r2SCAN run on K2Zn2Be2Si3O11 (Imma) finished: stiffness coefficient c11 = 186 GPa, stiffness coefficient c12 = 83.2 GPa, stiffness coefficient c13 = 71.6 GPa, stiffness coefficient c22 = 213 GPa, stiffness coefficient c23 = 81.6 GPa, stiffness coefficient c33 = 131 GPa